Relaxed structures from a DFT study of interstitial O near the interface of Al2O3 on cation-terminated In0.5Ga0.5As(001)

They can include metastable forms and reference structures, such as a clean host or a free molecule. Learned potentials proposed many of the starting structures, and made any amorphous part.

A periodic cell (Al58As48Ga28H2In28O99, charge +1, net moment 1 μB), relaxed in HSE06:
263
Lattice="11.849 0 0 0 11.7451 0 0.4268 0.5867 31.418" pbc="T T T"
In 6.53 5.699 -0.003
In 0.544 0.124 0.066
O 7.85 10.649 0.142
Ga 2.671 3.367 0.226
In 11.388 6.625 0.268
In 6.018 0.035 0.376
Ga 2.937 9.153 0.842
Ga 8.948 9.309 0.833
As 7.314 2.076 1.334
As 4.319 4.889 1.475
As 10.274 4.683 1.646
As 1.73 1.685 1.825
As 1.52 7.486 1.819
As 7.558 7.467 1.764
As 10.584 10.764 1.866
As 4.452 10.586 2.042
O 7.854 1.208 2.763
In 5.794 3.416 3.041
In 0.069 3.197 3.121
Ga 3.067 6.133 3.202
Ga 8.919 6.053 3.244
In 6.045 8.941 3.322
In 0.088 9.112 3.316
Ga 3.03 0.337 3.4
Ga 9.196 0.181 3.453
As 1.714 4.614 4.635
As 4.511 1.795 4.694
As 7.551 4.578 4.663
As 10.339 7.541 4.692
As 7.701 10.409 4.747
As 10.439 1.804 4.8
As 4.372 7.573 4.755
As 1.717 10.521 4.8
In 6.101 0.239 6.11
In 0.137 6.099 6.129
In 0.136 0.279 6.24
Ga 3.083 3.194 6.16
Ga 8.964 3.187 6.189
In 6.027 6.093 6.165
Ga 9.002 8.971 6.229
Ga 3.072 9.068 6.249
As 4.429 4.652 7.646
As 10.359 4.666 7.621
As 10.363 10.51 7.64
As 4.476 10.562 7.632
As 1.744 1.742 7.672
As 7.631 1.701 7.654
As 7.608 7.548 7.673
As 1.688 7.577 7.653
Ga 9.008 0.232 9.121
Ga 3.1 0.261 9.126
In 6.032 3.186 9.114
In 11.946 3.195 9.113
Ga 3.069 6.12 9.112
Ga 9.007 6.111 9.124
In 6.025 9.066 9.122
In 11.941 9.052 9.124
As 4.448 1.732 10.592
As 10.374 1.707 10.584
As 1.68 4.687 10.571
As 7.635 4.662 10.576
As 4.444 7.567 10.577
As 10.368 7.57 10.595
As 1.689 10.539 10.556
As 7.634 10.516 10.582
Ga 3.054 3.222 12.02
Ga 9.015 3.21 12.038
Ga 3.027 9.032 11.994
In 11.965 0.245 12.087
In 6.081 0.289 12.054
In 6.068 6.137 12.088
In 11.966 6.134 12.112
Ga 8.983 9.029 12.054
As 4.419 10.504 13.367
As 1.671 1.814 13.494
As 7.649 1.801 13.508
As 4.435 4.656 13.494
As 10.341 10.484 13.503
As 10.38 4.639 13.555
As 1.685 7.642 13.564
As 7.668 7.579 13.585
Ga 3.096 12.016 14.773
Ga 9.014 0.286 14.913
In 6.005 9.138 14.908
In 5.991 3.199 15.021
Ga 3.076 6.12 14.957
In 11.95 3.22 15.118
Ga 9.041 6.067 15.087
In 11.828 8.999 15.082
As 1.617 10.712 16.22
As 4.525 1.483 16.34
As 7.467 10.767 16.308
As 4.52 7.569 16.386
As 10.387 1.595 16.498
As 7.655 4.553 16.532
As 1.778 4.713 16.495
As 10.407 7.445 16.683
Ga 2.919 9.062 17.42
Ga 8.775 9.115 17.505
Ga 3.086 2.917 17.647
In 6.434 6.453 17.809
In 0.437 0.506 18.024
Ga 8.884 2.825 18.014
O 1.54 8.018 18.152
In 6.104 0.402 18.301
In 0.528 6.203 18.326
O 7.393 8.173 18.388
O 1.631 2.138 18.587
O 7.861 1.503 18.925
O 4.353 3.35 18.945
H 9.657 3.724 19.018
O 2.847 10.031 19.085
O 8.773 10.174 19.11
O 3.378 6.032 19.512
O 4.362 0.719 19.591
Al 1.381 9.003 19.59
O 5.761 10.281 19.66
O 0.742 4.635 19.764
Al 4.589 4.853 19.797
O 6.077 5.847 19.784
Al 7.247 9.312 19.756
O 11.535 9.357 19.835
O 11.672 11.783 19.934
Al 1.177 2.97 20.077
Al 10.217 10.654 20.125
Al 4.069 10.808 20.144
O 11.821 6.971 20.455
Al 4.408 2.264 20.579
Al 8.043 1.492 20.75
O 11.492 2.515 20.818
O 6.306 2.224 20.89
O 2.298 8.336 20.942
Al 3.121 6.825 20.997
O 9.603 0.5 21.103
O 2.63 2.948 21.085
Al 0.483 5.527 21.248
O 7.219 8.223 21.184
Al 11.04 8.353 21.327
O 4.782 4.035 21.375
Al 6.225 6.726 21.355
O 9.618 9.541 21.389
O 8.601 3.111 21.49
Al 11.452 0.858 21.622
O 3.22 10.638 21.786
Al 10.326 3.298 21.94
Al 6.742 3.702 21.904
O 7.379 11.947 21.914
O 2.146 5.675 21.988
O 4.578 6.938 21.974
O 4.341 1.205 22.161
O 10.986 4.923 22.229
O 6.96 5.452 22.344
O 1.278 0.942 22.374
Al 3.094 4.097 22.434
O 9.929 7.401 22.453
Al 8.528 8.56 22.479
O 0.372 9.057 22.513
Al 2.188 9.266 22.459
Al 6.02 1.103 22.605
Al 9.017 11.504 22.795
Al 2.902 12.125 22.806
O 10.9 11.443 22.997
O 11.037 2.333 23.248
O 6.561 2.704 23.346
Al 10.304 6.048 23.485
O 1.631 3.761 23.598
O 2.915 8.115 23.616
O 8.586 9.972 23.644
O 4.181 4.77 23.69
Al 1.063 2.075 23.777
Al 3.832 6.574 23.796
O 7.633 7.701 23.815
Al 11.839 10.233 23.799
O 8.881 1.163 23.948
Al 7.299 6.003 24.032
O 1.822 10.341 24.049
O 8.975 5.195 24.232
O 2.825 1.299 24.345
O 6.207 0.475 24.365
O 11.777 6.375 24.433
Al 7.375 1.783 24.583
Al 1.208 5.125 24.713
O 5.307 6.828 24.719
Al 10.335 1.705 24.909
Al 2.429 8.988 25.077
Al 8.204 8.957 25.075
O 12.115 1.473 25.223
Al 5.061 4.673 25.232
O 6.819 4.803 25.232
O 2.65 5.962 25.235
O 11.055 9.58 25.227
O 6.386 9.564 25.374
O 9.502 7.591 25.532
Al 8.558 4.167 25.704
Al 11.427 7.789 25.69
O 10.264 3.384 25.791
Al 6.121 11.244 25.843
Al 3.725 1.484 25.865
Al 5.424 8.181 25.873
O 7.872 2.541 26.031
O 4.644 3.05 25.957
O 1.271 8.333 26.198
O 3.753 8.771 26.197
O 9.781 0.532 26.294
O 1.058 4.326 26.296
O 4.616 11.834 26.526
O 8.62 9.726 26.668
Al 10.311 10.532 26.681
Al 0.772 1.067 26.821
O 4.537 5.38 26.885
Al 2.634 5.127 27.003
O 11.152 6.603 27.048
Al 9.389 6.692 27.04
O 2.425 1.501 27.104
Al 11.452 3.684 27.084
O 6.586 7.491 27.065
O 12.125 11.198 27.056
O 8.72 5.093 27.232
O 6.986 12.079 27.189
Al 8.481 1.334 27.375
Al 2.624 8.109 27.574
Al 4.86 3.689 27.723
O 11.594 2.087 27.87
O 1.934 6.473 27.968
Al 7.643 8.879 28.008
Al 5.6 6.362 28.105
O 3.111 3.828 28.196
O 10.839 9.488 28.205
Al 5.432 12.131 28.31
Al 12.124 6.235 28.438
O 8.873 7.512 28.448
O 4.177 7.576 28.393
O 6.059 9.722 28.392
O 4.929 2.118 28.46
O 8.701 2.726 28.52
O 6.245 4.659 28.471
Al 0.404 10.416 28.594
Al 3.104 1.968 28.734
Al 7.983 4.285 28.689
O 11.772 4.521 28.674
O 1.993 9.539 28.675
O 9.274 12.126 28.854
O 3.733 11.919 29.124
Al 10.675 1.366 29.238
Al 9.995 8.512 29.441
Al 5.209 8.588 29.395
O 8.449 9.559 29.494
O 6.196 7.148 29.729
O 11.452 7.217 29.674
Al 3.057 10.489 29.745
O 11.823 11.757 29.732
Al 8.102 11.214 29.785
O 6.515 12.007 29.782
O 1.751 2.141 29.909
Al 0.668 3.548 29.99
O 8.325 4.845 30.391
O 10.916 2.69 30.527
O 4.208 9.395 30.569
H 4.163 3.301 30.7
O 1.487 4.654 31.062
O 10.415 8.81 31.177
O 2.191 10.793 31.243
Ga 9.535 3.766 31.397

A periodic cell (Al58As48Ga28H2In28O99, charge -1, net moment 1 μB), relaxed in HSE06:
263
Lattice="11.849 0 0 0 11.7451 0 0.4268 0.5867 31.418" pbc="T T T"
In 0.512 0.069 0.041
In 6.544 5.445 0.001
Ga 2.679 3.275 0.226
In 11.422 6.537 0.278
O 7.537 10.161 0.252
In 6.139 11.678 0.481
Ga 2.921 9.1 0.861
Ga 8.869 9.094 0.899
As 4.384 4.681 1.547
As 7.627 1.781 1.641
As 1.704 1.611 1.824
As 7.51 7.261 1.835
As 10.5 10.691 1.797
As 10.394 4.796 1.947
As 1.524 7.428 1.864
As 4.415 10.553 2.046
Ga 8.997 0.307 3.144
In 5.929 3.195 3.076
In 0.091 3.07 3.21
Ga 3.106 6.042 3.199
In 6.011 8.884 3.273
In 11.89 9.108 3.3
Ga 3.012 0.287 3.409
Ga 8.9 6.054 3.421
As 7.636 10.49 4.616
As 10.276 1.738 4.731
As 4.462 1.756 4.74
As 1.695 4.595 4.669
As 7.5 4.548 4.756
As 4.339 7.548 4.756
As 10.324 7.588 4.768
As 1.663 10.503 4.807
In 6.044 0.197 6.125
In 0.109 6.089 6.15
In 11.882 0.263 6.187
Ga 3.051 3.178 6.187
Ga 8.922 3.163 6.213
In 5.972 6.093 6.195
Ga 3.024 9.043 6.235
Ga 8.95 9.079 6.175
As 1.661 1.723 7.648
As 10.328 4.647 7.635
As 7.574 7.602 7.638
As 4.423 10.529 7.646
As 7.581 1.675 7.673
As 4.385 4.644 7.68
As 1.654 7.571 7.675
As 10.308 10.528 7.666
Ga 8.96 0.242 9.139
Ga 3.04 0.256 9.095
In 6 3.178 9.12
In 11.915 3.189 9.122
Ga 3.031 6.118 9.124
Ga 8.969 6.139 9.08
In 5.991 9.06 9.129
In 11.898 9.053 9.117
As 4.394 1.726 10.585
As 10.335 1.713 10.604
As 1.641 4.69 10.588
As 7.604 4.686 10.562
As 4.409 7.567 10.595
As 10.325 7.573 10.596
As 1.646 10.545 10.559
As 7.59 10.522 10.602
In 6.036 0.302 12.048
Ga 3.021 3.225 12.01
Ga 8.98 3.234 12.024
Ga 2.995 9.045 11.985
Ga 8.95 9.036 12.046
In 11.933 0.253 12.088
In 6.04 6.141 12.084
In 11.929 6.146 12.106
As 4.383 10.514 13.378
As 1.643 1.824 13.501
As 7.614 1.821 13.504
As 4.406 4.662 13.496
As 10.307 10.492 13.509
As 10.348 4.652 13.563
As 7.635 7.592 13.592
As 1.651 7.659 13.566
Ga 3.068 0.288 14.773
Ga 8.987 0.307 14.899
Ga 3.051 6.139 14.941
In 5.983 9.157 14.906
In 5.963 3.213 15.017
In 11.928 3.237 15.112
Ga 9.012 6.086 15.078
In 11.804 9.019 15.08
As 1.594 10.731 16.233
As 4.502 1.496 16.347
As 7.452 10.785 16.314
As 4.497 7.586 16.387
As 10.367 1.609 16.498
As 7.626 4.576 16.532
As 1.756 4.74 16.493
As 10.382 7.463 16.688
Ga 2.903 9.084 17.423
Ga 8.764 9.143 17.509
Ga 3.077 2.951 17.637
In 6.42 6.487 17.809
In 0.421 0.535 18.032
Ga 8.869 2.856 18
O 1.529 8.041 18.165
In 6.097 0.424 18.29
In 0.5 6.234 18.315
O 7.383 8.202 18.398
O 1.621 2.173 18.58
O 7.851 1.533 18.921
O 4.347 3.387 18.939
H 9.648 3.756 19.001
O 2.838 10.055 19.092
O 8.769 10.204 19.116
O 3.388 6.077 19.516
O 4.36 0.746 19.593
Al 1.369 9.026 19.602
O 5.75 10.301 19.663
O 0.739 4.677 19.764
Al 4.589 4.889 19.795
O 6.084 5.875 19.789
Al 7.244 9.345 19.766
O 11.522 9.387 19.831
O 11.678 11.811 19.95
Al 1.174 3.008 20.069
Al 10.215 10.692 20.133
Al 4.064 10.834 20.146
O 11.815 7.011 20.46
Al 4.407 2.297 20.574
Al 8.041 1.528 20.744
O 11.484 2.55 20.79
O 6.305 2.269 20.888
Al 3.123 6.862 21.006
O 2.291 8.368 20.955
O 9.604 0.537 21.103
O 2.628 2.981 21.074
O 7.22 8.258 21.194
Al 0.48 5.567 21.251
Al 11.035 8.393 21.337
O 4.773 4.071 21.371
Al 6.228 6.759 21.36
O 9.615 9.584 21.4
O 8.598 3.158 21.471
Al 11.454 0.902 21.641
O 3.225 10.66 21.794
Al 10.325 3.338 21.92
Al 6.743 3.743 21.907
O 7.367 11.971 21.884
O 2.145 5.705 21.98
O 4.582 6.965 21.975
O 4.345 1.236 22.153
O 10.981 4.962 22.231
O 1.293 0.972 22.364
Al 3.095 4.133 22.424
O 6.954 5.489 22.359
O 9.932 7.442 22.461
Al 8.53 8.606 22.498
O 0.363 9.111 22.509
Al 2.176 9.296 22.48
Al 6.025 1.136 22.599
Al 9.009 11.553 22.798
Al 2.911 12.149 22.796
O 10.896 11.491 23.028
O 11.077 2.361 23.201
O 6.529 2.75 23.348
Al 10.299 6.09 23.502
O 1.643 3.795 23.582
O 2.922 8.133 23.617
O 4.192 4.785 23.69
O 8.578 10.024 23.656
O 8.863 1.307 23.826
Al 1.107 2.104 23.776
Al 3.851 6.595 23.822
O 7.665 7.74 23.828
Al 11.809 10.249 23.84
Al 7.259 6.057 24.062
O 1.814 10.346 24.072
O 8.964 5.232 24.232
O 6.241 0.501 24.345
O 2.834 1.314 24.336
O 11.768 6.404 24.452
Al 7.379 1.836 24.575
Al 1.204 5.16 24.707
O 5.369 6.857 24.682
Al 10.36 1.731 24.818
Al 2.434 8.989 25.093
Al 8.246 8.987 25.107
O 12.143 1.53 25.217
Al 5.08 4.601 25.213
O 6.827 4.799 25.233
O 2.653 5.99 25.214
O 11.025 9.572 25.239
O 6.407 9.576 25.384
O 9.476 7.589 25.59
Al 8.588 4.188 25.688
O 10.283 3.401 25.766
Al 11.405 7.847 25.756
Al 6.116 11.257 25.816
Al 3.725 1.434 25.871
O 4.658 2.998 25.936
Al 5.471 8.18 25.881
O 9.753 0.548 26.046
O 7.886 2.564 26.046
O 1.288 8.344 26.228
O 3.782 8.726 26.185
O 1.087 4.309 26.263
O 4.599 11.779 26.478
O 8.614 9.743 26.703
Al 0.763 1.051 26.814
O 4.539 5.348 26.838
Al 10.215 10.669 26.859
Al 2.649 5.098 26.984
O 12.09 11.19 27.027
O 2.432 1.437 27.119
Al 11.495 3.624 27.069
O 11.146 6.602 27.072
Al 9.378 6.691 27.099
O 6.605 7.476 27.079
O 6.98 12.086 27.153
Al 8.537 1.263 27.275
O 8.733 5.059 27.261
Al 2.681 8.077 27.57
Al 4.857 3.649 27.695
O 11.563 2.024 27.861
O 1.969 6.449 27.947
Al 5.618 6.337 28.09
Al 7.716 8.955 28.096
O 3.125 3.786 28.166
O 10.94 9.362 28.177
O 4.96 2.083 28.438
O 6.231 4.619 28.416
Al 12.159 6.204 28.424
O 4.223 7.543 28.406
O 9.483 11.833 28.359
Al 5.561 12.117 28.399
O 8.869 7.508 28.519
O 6.118 9.686 28.521
Al 0.489 10.322 28.508
O 8.645 2.609 28.6
Al 7.939 4.215 28.646
O 11.846 4.487 28.625
O 2.09 9.514 28.641
Al 3.148 1.9 28.739
O 3.85 11.867 29.157
Al 10.689 1.131 29.287
Al 5.261 8.508 29.467
Al 10.062 8.492 29.467
O 8.638 9.658 29.486
O 11.517 7.162 29.693
O 11.943 11.617 29.682
O 6.204 7.025 29.778
Al 3.119 10.451 29.762
O 6.718 12.11 29.817
O 1.819 2.097 29.914
Al 8.374 11.341 29.922
Al 0.708 3.509 29.964
O 11.062 2.656 30.446
O 8.249 4.518 30.396
O 9.392 0.932 30.609
O 4.215 9.311 30.608
H 4.19 3.23 30.706
Ga 9.155 2.786 30.751
O 1.536 4.624 31.043
O 10.405 8.666 31.235
O 2.225 10.762 31.244
